r2SCAN meta-GGA run on tetragonal beryllium copper chloride (BeCu₂Cl₄) (I4̄2m), neutral Cuᵢ, 35-site supercell, all Δμ = 0 relative to the elemental phases finished: formation energy = 2.80 eV
rVV10 run on monoclinic WMo₃Se₇Te (Pm), neutral W_Mo (next to 6 Se), 24-site supercell, all Δμ = 0 relative to the elemental phases finished: formation energy = 0.41 eV
MS1 run on orpiment (arsenious sulfide), Te_S (site 1 of 3), 1-in-24 replacement (remark: doubtful: it includes the strain energy of another functional's geometry) finished: substitution energy = 0.29 eV
HSE06 hybrid DFT run on intermetallic ScZr₂Co, film with its surfaces parallel to the (100) planes, ≈9-Å-thick layer with the outermost Co substituted by Ni, indices in the ordered crystal's lattice basis (remark: doubtful: a missing or small moment may come from starting with too little spin, or none) finished: work function Φ = 3.44 eV
DFT-LDA run on tetragonal intermetallic Sc₃Ni₂Ga (P4/mmm), Mn_Ni, 1-in-8 replacement (remark: doubtful: it includes the strain energy of another functional's geometry) finished: substitution energy = 1.17 eV
SevenNet-l3i5 (machine-learned potential) run on Sc3PdSn2 (P4/mmm) finished: G_Hill = 13.82 GPa, Hill-averaged Young's modulus = 39.02 GPa, C11 = 102.0 GPa, C12 = 56.64 GPa, C13 = 62.04 GPa, C33 = 97.46 GPa
r2SCAN meta-GGA run on monoclinic intermetallic Pt₂ZnAu (C2/c) finished: speed of sound (shear waves, polycrystal) = 1.343 km s⁻¹, elastic-constant Debye temperature TD = 182.4 K
DFT-LDA run on tetragonal CeTeCl (001) surface (P4/nmm), 8.1 Å slab finished: total magnetic moment per atom = 0.33 μB per atom
vdW-DF3-opt1 run on monoclinic niobium cobalt silicide (Nb₂CoSi₂) (C2/m) finished: near-Fermi-level density of states (DOS, window half-width ≈ 0.2 eV) = 0.550 states/eV per atom
r2SCAN+SOC run on trigonal zinc niobium fluoride (ZnNbF₆) (P312), neutral v_F, 24-site supercell, all Δμ = 0 relative to the elemental phases (remark: doubtful: it includes the strain energy of another functional's geometry) finished: formation energy = 4.62 eV
r2SCAN meta-GGA run on tetragonal intermetallic Ag₂Al (P4/nmm), Pt_Ag (next to 12 Ag), 1-in-16 replacement finished: unit-cell edge length a = 2.866 Å, cell parameter along the c axis = 12.18 Å, average distance from the impurity site to the 12 nearest atoms = 2.884 Å, relative change in volume per atom = -0.846 %
HSE06 hybrid DFT run on orthorhombic rubidium palladium copper fluoride (RbPdCuF₅) (Imma), neutral Pd_Cu, calculated in a cell of 32 atoms finished: near-Fermi-level density of states (DOS, window half-width ≈ 0.4 eV) = 0.000 states/eV per atom, net magnetic moment of the simulation cell (spin only) = 1 Bohr magnetons, maximum local spin moment = 1.520 Bohr magnetons
MACE-MPA-0 (machine-learned potential) run on orthorhombic intermetallic HfPd (Cmcm), Zn_Pd, 1-in-12 replacement finished: substitution energy = 1.13 eV
MGGAC run on Ti6SnGePt (P-6) finished: near-Fermi-level density of states (DOS, window half-width ≈ 0.4 eV) = 0.896 states/eV per atom
r2SCAN meta-GGA run on triclinic intermetallic La₈CuSn₂ (P1̄), In_Sn, 1-in-6 replacement finished: unit-cell edge length a = 5.298 Å, cell parameter along the b axis = 6.984 Å, cell parameter along the c axis = 10.41 Å, relative change in volume per atom = -0.042 %
r2SCAN+D4+SOC run on rhombohedral In₅N₄P (112̄0) surface (R3m), 5.4 Å slab finished: CBM depth below vacuum = 4.52 eV
HSEsol run on cubic intermetallic Ir₇Pt (Fm3̄m), neutral Oᵢ, calculated in a cell of 32 atoms finished: near-Fermi-level density of states (DOS, window half-width ≈ 0.4 eV) = 0.791 states/eV per atom
r2SCAN meta-GGA run on tetragonal intermetallic Nb₇Mo (100) surface (I4/mmm), 11.5 Å slab finished: near-Fermi-level density of states (DOS, window half-width ≈ 0.2 eV) = 1.097 states/eV per atom
DFT (PBEsol) run on tetragonal intermetallic Rh₈Pd (I4/mmm) finished: near-Fermi-level density of states (DOS, window half-width ≈ 0.4 eV) = 1.459 states/eV per atom
r2SCAN-L run on tetragonal yttrium palladium zinc germanide (YPdZnGe₂) (I4̄m2) finished: near-Fermi-level density of states (DOS, window half-width ≈ 0.4 eV) = 0.223 states/eV per atom
DFT (PBEsol) run on Hf4InGaN2 (P-6m2), P substituting for N, 1 in 8 finished: near-Fermi-level density of states (DOS, window half-width ≈ 0.4 eV) = 0.334 states/eV per atom
v2-sregTM run on tetragonal intermetallic Au₂Al (001) surface (I4₁/amd), 11.4 Å slab finished: work function Φ = 4.60 eV
r2SCAN+rVV10 run on MgRhNiIn (F-43m) finished: formation enthalpy = -0.38 eV per atom
DFT-LDA run on orthorhombic titanium telluride (TiTe₅) (Cmcm), 2D form, number of layers: 2 (remark: doubtful) finished: work function Φ = 4.66 eV